DFT results

formula, system, functional, remark, result
α-cristobalite SiO2(101) surface with 4.9 single silanol groups per nm², "band of the Si-O stretch of OH bonded to Hf and Si (mixed with the torsion of OH bonded to Si; 2 modes per cell) at the reacting site before the step Hf-O-H* + SiH3(NiPr2) → Hf-O-SiH3* + HNiPr2 (earlier: HfCl4 binds at O-H and loses Cl as HCl, then H2O replaces the grafted group's Cl with OH, releasing HCl (three times)), 1.6 nm² surface cell", r²SCAN+rVV10, not checked against measurements, IR intensity per cell with the field normal to the surface 44 km/mol
"Si(100)-(2×1), with one H on each dimer atom", "band of the C-C stretch of CH2 bonded to C and Si (mixed with the rock of CH3 bonded to C; C-C stretch of CH3 bonded to C; one mode per cell) at the reacting site after the step Si-H* + Si(nPr)(OMe)3 → Si-Si(nPr)(OMe)2* + MeOH, 1.2 nm² cell", DFT-PBEsol, not checked against measurements; the product may have lower forms, IR intensity per cell with the field normal to the surface 1.5 km/mol
amorphous InGaZnO4 with a surface OH density of 6.9 nm⁻², "band of the O-H stretch of weakly hydrogen-bonded OH bonded to two Zn (one mode per cell) at the reacting site before the step O-H* + O-MoO2Cl* → (O)2MoO2* + HCl (earlier: MoO2Cl2 binds at O-H and loses Cl as HCl), 1.2 nm² surface cell", DFT-PBEsol, "not checked against measurements; one small patch, and a learned potential made the glass; rough, from few k-points", sum of the two in-plane components of the infrared intensity per cell 120 km/mol
"HfO2(001) (monoclinic, hydroxylated, 7.6 bridging OH/nm²)", "band of the bend of OH bonded to two Hf (the highest in wavenumber of 3 such; 3 modes per cell) at the reacting site before the step O-H* + MoO2Cl2 → O-MoO2Cl* + HCl, 1.1 nm² surface cell", rev-vdW-DF2, not checked against measurements, IR intensity per cell with the field normal to the surface 2.1 km/mol
"bare Ge(100), with buckled dimers (p(2×2))", "band of the Ge-N stretch of N bonded to two C and Ge (mixed with the motion of the slab's own bonds; the lower in wavenumber of 2 such; one mode per cell) at the reacting site after the step Hf(NEtMe)4 → Hf(NEtMe)3* + NEtMe*, 1.3 nm² cell", r²SCAN+rVV10, not checked against measurements; the product may have lower forms, IR intensity per cell with the field normal to the surface 0.9 km/mol
uncovered (110) face of molybdenum, "band of the symmetric Mo-C stretch of C bonded to three Mo, O and W (mixed with the symmetric Mo-O stretch of O bonded to C and three Mo; the lower in wavenumber of 2 such; one mode per cell) at the reacting site after the step W(CO)6 → W(CO)5* + CO*, 1.1 nm² surface cell", rev-vdW-DF2, not checked against measurements; the product may have lower forms, IR intensity per cell with the field normal to the surface 0.0 km/mol
β-Si3N4(0001) surface terminated with 6.0 NH2 and 6.0 NH per nm², "band of the antisymmetric N-H stretch of NH2 bonded to Hf (the higher in wavenumber of 2 such; one mode per cell) at the reacting site after the step N-H* + N-Hf(NH2)3* → (N)2Hf(NH2)2* + NH3 (earlier: HfCl4 binds at N-H and loses Cl as HCl, then NH3 replaces the grafted group's Cl with NH2, releasing HCl (three times)), 1.5 nm² surface cell", DFT-PBEsol, "not checked against measurements; the product may have lower forms; rough, from few k-points", sum of the two in-plane components of the infrared intensity per cell 0.1 km/mol
uncovered (0001) face of ruthenium, "band of the umbrella of CH3 bonded to N (mixed with the antisymmetric deformation of CH3 bonded to N; 2 modes per cell) at the reacting site before the step NMe2* → NMe* + CH3* (earlier: NMe2 is adsorbed alone), 1.0 nm² surface cell", DFT-PBEsol, not checked against measurements, IR intensity per cell with the field normal to the surface 6.2 km/mol